First-principles data

ZnInSbTe (R3m) by r2SCAN's bands fitted to HSE06's (with spin-orbit coupling) -> band gap of the bands used, in HSE06 with spin-orbit coupling 0.89 eV
Cu2BeSiTe4 (I-4), temperature: 600, bands: hse06, carriers: holes, doping: 19 by r2SCAN's bands fitted to HSE06's (with spin-orbit coupling) -> band gap of the bands used, in HSE06 with spin-orbit coupling 1.20 eV
La2OSe2 (P21/c) by r2SCAN's bands fitted to HSE06's (with spin-orbit coupling) -> band gap of the bands used, in HSE06 with spin-orbit coupling 2.88 eV
ZrSnO4 (P2/c), temperature: 900, bands: hse06, carriers: holes, doping: 19 by r2SCAN's bands fitted to HSE06's (with spin-orbit coupling) -> band gap of the bands used, in HSE06 with spin-orbit coupling 5.30 eV
AlSiP (P3m1), temperature: 600, bands: hse06, carriers: electrons, doping: 19 by r2SCAN's bands fitted to HSE06's (with spin-orbit coupling) -> band gap of the bands used, in HSE06 with spin-orbit coupling 1.61 eV
Mg4TiN4 (Cmcm), temperature: 900, bands: hse06, carriers: holes, doping: 19 by r2SCAN's bands fitted to HSE06's (with spin-orbit coupling) -> band gap of the bands used, in HSE06 with spin-orbit coupling 3.11 eV
BeZnSi2As4 (I-4) by r2SCAN's bands fitted to HSE06's (with spin-orbit coupling) -> band gap of the bands used, in HSE06 with spin-orbit coupling 1.66 eV
Li2InAlTe4 (I-4) by r2SCAN's bands fitted to HSE06's (with spin-orbit coupling) -> band gap of the bands used, in HSE06 with spin-orbit coupling 2.29 eV